r²SCAN gives 6H-SiC (remark: doubtful: it includes the strain energy of another functional's geometry) a relative energy E_rel (reference: R3m structure) of -0.72 meV/atom.